GdBi2AuO6 [P2/m] | DFT-r2SCAN | volumetric mass density 9.57 g/cm^3 | formation energy ΔE$_{cp}$ relative to the most competing phases -14 meV/atom | cohesive energy E$_c$ 4.58 eV/atom
BaMgSb [P4/nmm] | r2SCAN+rVV10 | volumetric mass density 4.86 g/cm^3 | formation energy ΔE$_{cp}$ relative to the most competing phases 140 meV/atom | cohesive energy E$_c$ 3.11 eV/atom | DOS at the Fermi level 0.25 per eV per atom
Mn6PtAu2 [Fmmm] | DFT-r2SCAN | volumetric mass density 11.04 g/cm^3 | formation energy ΔE$_{cp}$ relative to the most competing phases 10 meV/atom | cohesive energy E$_c$ 3.95 eV/atom | DOS at the Fermi level 0.47 per eV per atom
NaAg$_2$BaTe$_4$ [I4mm] | r2SCAN+rVV10 | volumetric mass density 6.34 g/cm^3 | formation energy ΔE$_{cp}$ relative to the most competing phases 6 meV/atom | cohesive energy E$_c$ 3.26 eV/atom | DOS at the Fermi level 0.21 per eV per atom
CoGeS$_3$ [P4$_2$/mcm] | DFT-r2SCAN | volumetric mass density 3.51 g/cm^3 | formation energy ΔE$_{cp}$ relative to the most competing phases 36 meV/atom | cohesive energy E$_c$ 3.92 eV/atom
tungsten dinitride [P6$_3$/mmc] | DFT-r2SCAN | volumetric mass density 12.33 g/cm^3 | formation energy ΔE$_{cp}$ relative to the most competing phases 107 meV/atom | cohesive energy E$_c$ 6.21 eV/atom; vs experiment: WN2 (phase not stated): density 7.7 g/cm³ (298 K)
Tl$_2$CdSiTe$_4$ [I$\bar{4}$2m] | r2SCAN+rVV10 | volumetric mass density 6.99 g/cm^3 | formation energy ΔE$_{cp}$ relative to the most competing phases -20 meV/atom | cohesive energy E$_c$ 2.96 eV/atom; vs experiment: density 7.075 g/cm³ (tetragonal, X-ray density)
barium yttrium oxide [Fd$\bar{3}$m] | DFT-r2SCAN | volumetric mass density 5.10 g/cm^3 | formation energy ΔE$_{cp}$ relative to the most competing phases 31 meV/atom | cohesive energy E$_c$ 6.65 eV/atom
La$_2$Ni$_{11}$Al$_6$ [R$\bar{3}$m] | DFT-r2SCAN | volumetric mass density 6.82 g/cm^3 | formation energy ΔE$_{cp}$ relative to the most competing phases 83 meV/atom | cohesive energy E$_c$ 4.69 eV/atom | DOS at the Fermi level 0.48 per eV per atom
YMgTl [P$\bar{6}$2m] | DFT-r2SCAN | volumetric mass density 6.94 g/cm^3 | cohesive energy E$_c$ 3.09 eV/atom | DOS at the Fermi level 0.10 per eV per atom
CsFeF$_3$ [C2/c] | r2SCAN+U | volumetric mass density 5.00 g/cm^3 | formation energy ΔE$_{cp}$ relative to the most competing phases -18 meV/atom
rhombohedral tin telluride | r2SCAN+rVV10 | volumetric mass density 6.40 g/cm^3 | formation energy ΔE$_{cp}$ relative to the most competing phases -40 meV/atom | cohesive energy E$_c$ 3.27 eV/atom; vs experiment: SnTe (Fm-3m): cohesive energy 568 kJ/mol (heats of formation); SnTe (cubic, Fm-3m): density 6.45 g/cm³